First-principles data

[DFT (r2SCAN)] Cd2SnAs4 (cadmium tin arsenide) (space group No. 62): compression modulus = 46 GPa
[r2SCAN+U] Al7W8TcO32 (aluminum tungsten technetium oxide) (space group No. 8): compression modulus = 237 GPa
[DFT (r2SCAN)] SbO(AsO4) (space group No. 19): compression modulus = 67 GPa
[r2SCAN+rVV10] PaOs3 intermetallic (space group No. 221): compression modulus = 286 GPa
[DFT (r2SCAN)] TiNbBe4 intermetallic (space group No. 216): compression modulus = 140 GPa
[DFT (r2SCAN)] Hf4N5 (hafnium nitride) (space group No. 12): compression modulus = 230 GPa
[r2SCAN+rVV10] SrCu4Zn8 (space group I4/mmm): compression modulus = 96 GPa
[DFT (r2SCAN)] double perovskite Sr2SmSbO6: compression modulus = 141 GPa